With r2SCAN+rVV10, we obtain for MoTeSe (P6_3mc) a shortest Mo–Se distance of 2.54 Å and a shortest Mo–Te distance of 2.71 Å.